PbTa2 in I4/mmm; HSEsol; elastic modulus C13: 114.3 GPa; elastic modulus C33: 291.8 GPa; elastic modulus C44: 99.69 GPa; Voigt-Reuss-Hill Poisson ratio ν_VRH: 0.279; longitudinal wave velocity of the polycrystalline aggregate: 4.263 km s⁻¹; transverse wave speed cT in a polycrystalline solid: 2.362 km s⁻¹
AlGaSrS4 in P4/nbm; GGA-PBEsol; elastic modulus C13: 18.35 GPa; elastic modulus C33: 115.9 GPa; elastic modulus C44: 21.49 GPa; Voigt-Reuss-Hill Poisson ratio ν_VRH: 0.245; longitudinal wave velocity of the polycrystalline aggregate: 4.666 km s⁻¹; transverse wave speed cT in a polycrystalline solid: 2.713 km s⁻¹
CaSr2O3 in P-3m1; SOGGA; elastic modulus C13: 60.37 GPa; elastic modulus C33: 182.7 GPa; elastic modulus C44: 69.30 GPa; Voigt-Reuss-Hill Poisson ratio ν_VRH: 0.236; longitudinal wave velocity of the polycrystalline aggregate: 6.317 km s⁻¹; transverse wave speed cT in a polycrystalline solid: 3.711 km s⁻¹
ZnLiPO4 in I-4; GGA-PBEsol; elastic modulus C13: 58.23 GPa; elastic modulus C33: 92.66 GPa; elastic modulus C44: 40.71 GPa; Voigt-Reuss-Hill Poisson ratio ν_VRH: 0.311; longitudinal wave velocity of the polycrystalline aggregate: 5.553 km s⁻¹; transverse wave speed cT in a polycrystalline solid: 2.910 km s⁻¹
BaSr2Ga in P4/mmm; HSE06 hybrid DFT; elastic modulus C13: 8.94 GPa; elastic modulus C33: 25.35 GPa; elastic modulus C44: 9.27 GPa; Voigt-Reuss-Hill Poisson ratio ν_VRH: 0.224; longitudinal wave velocity of the polycrystalline aggregate: 2.843 km s⁻¹; transverse wave speed cT in a polycrystalline solid: 1.695 km s⁻¹
Zn5HgS3Se3 in P3m1; GGA-PBEsol; elastic modulus C13: 43.26 GPa; elastic modulus C33: 124.0 GPa; elastic modulus C44: 23.81 GPa; Voigt-Reuss-Hill Poisson ratio ν_VRH: 0.323; longitudinal wave velocity of the polycrystalline aggregate: 4.358 km s⁻¹; transverse wave speed cT in a polycrystalline solid: 2.230 km s⁻¹
Al2AgBa in R-3m; GGA-PBEsol; elastic modulus C13: 18.35 GPa; elastic modulus C33: 70.07 GPa; elastic modulus C44: 19.18 GPa; intraband plasma frequency ωp (isotropic average): 4.455 eV; directionally averaged resistivity–mean free path product: 14.14 10⁻¹⁶ Ω m²; basal-plane resistivity scaling figure of merit (ρ0λ): 12.30 10⁻¹⁶ Ω m²
WNi3 in I4/mmm; GAM; elastic modulus C13: 172.6 GPa; elastic modulus C33: 336.2 GPa; elastic modulus C44: 176.4 GPa; Voigt-Reuss-Hill Poisson ratio ν_VRH: 0.291; longitudinal wave velocity of the polycrystalline aggregate: 5.484 km s⁻¹; transverse wave speed cT in a polycrystalline solid: 2.977 km s⁻¹
TaZnAl2 in I4/mmm; GGA-PBEsol; elastic modulus C13: 67.62 GPa; elastic modulus C33: 276.0 GPa; elastic modulus C44: 101.7 GPa; intraband plasma frequency ωp (isotropic average): 4.117 eV; Drude plasma frequency for light polarized in the basal plane: 4.239 eV; intraband plasma frequency ωp (E ∥ c): 3.862 eV
AlCu2Y in R-3m; GGA-PBEsol; elastic modulus C13: 70.56 GPa; elastic modulus C33: 65.26 GPa; elastic modulus C44: 50.28 GPa; intraband plasma frequency ωp (isotropic average): 4.983 eV; Drude plasma frequency for light polarized in the basal plane: 5.522 eV; intraband plasma frequency ωp (E ∥ c): 3.674 eV
Ag4NaI5 in I4/mmm; GFN1-xTB (tight binding); elastic modulus C13: 32.51 GPa; elastic modulus C33: 90.75 GPa; elastic modulus C44: 11.39 GPa; Voigt-Reuss-Hill Poisson ratio ν_VRH: 0.353; longitudinal wave velocity of the polycrystalline aggregate: 3.418 km s⁻¹; transverse wave speed cT in a polycrystalline solid: 1.628 km s⁻¹
Mg5BaP4 in P-3m1; GGA-PBEsol; elastic modulus C13: 32.10 GPa; elastic modulus C33: 104.2 GPa; elastic modulus C44: 37.03 GPa; Voigt-Reuss-Hill Poisson ratio ν_VRH: 0.273; longitudinal wave velocity of the polycrystalline aggregate: 5.908 km s⁻¹; transverse wave speed cT in a polycrystalline solid: 3.304 km s⁻¹